{"compound": "rhombohedral zinc indium gallium oxide (ZnInGaO4)", "space_group": "R3m, No. 160", "measured": "ZnInGaO4 (phase not stated): band gap = 3.4 eV", "method": "DD-RSH-CAM with spin-orbit coupling", "calculated band-gap energy [eV]": 4.5}